Computed values

| Compound | Functional | Remark | Result |
|---|---|---|---|
| CoMn on amorphous ZrO2 | r²SCAN | a learned potential made the glass; this method failed a lab check: effective work function on HfO₂ | effective work function (EWF) 4.26 eV |
| W₃Al on top of amorphous SiO₂ | r²SCAN | a learned potential made the glass | effective work function (EWF) 4.25 eV; vacuum work function of the separated metal slab 4.24 eV; W_sep (unrelaxed) 1.34 J/m2 |